Computed values

[ωB97M-V/SMD//B3LYP-D4 with no outer waters] aqueous [Ru(C2O4)3]³⁻, octahedral, doublet, ligand bound by 6 carboxyl O; ligand, in any protonation state: oxalate: WBI of the Ru–O bond to the ligand's carboxyl group = 0.39